Calculated properties

Crystal; Symmetry; System; Method; Volume [Å³ per atom]
orthorhombic Ga3PAsSb; Imm2, orthorhombic; -; PET-MAD-S 1.6+D3(BJ) (machine-learned potential); 23.4
trigonal CdHgS2; P3m1, trigonal; periodic 4/4 multilayer; PBE; 26.5